Computed values

[hybrid DFT (HSE06)] tetragonal MgAg2SnSe4 (space group I-42m): density = 5.078 g/cm³, mean distance to the nearest neighbour = 2.584 Å, lattice constant a = 5.943 Å, lattice constant c = 12.49 Å, mean distance from Se to its 4 nearest neighbours = 2.619 Å
[DFT (r2SCAN)] Ga3Al2N3SbAs (space group Cm): density = 5.341 g/cm³, mean distance to the nearest neighbour = 2.070 Å, lattice constant a = 18.44 Å, lattice constant b = 3.476 Å, lattice constant c = 5.039 Å, β of the conventional cell = 105.0 °
[DFT (r2SCAN)] orthorhombic Lu6Zn5Si (space group Cmmm): density = 9.457 g/cm³, mean distance to the nearest neighbour = 2.934 Å, lattice constant a = 4.871 Å, lattice constant b = 14.70 Å, lattice constant c = 6.890 Å, mean distance from Lu to its 8 nearest neighbours = 2.990 Å
[DFT (r2SCAN)] Fe4As4Te3Se (space group P1): density = 7.826 g/cm³, mean distance to the nearest neighbour = 2.383 Å, lattice constant a = 6.046 Å, lattice constant b = 6.139 Å, lattice constant c = 6.164 Å, mean distance from Te to its 4 nearest neighbours = 2.584 Å